With DFT (PBEsol), we obtain for Ag₇Li (No. 225) a G_Hill of 33.98 GPa, a VRH-averaged elastic modulus E of 91.87 GPa, an elastic modulus C11 of 122.5 GPa, an elastic modulus C12 of 93.62 GPa and an elastic modulus C44 of 59.53 GPa.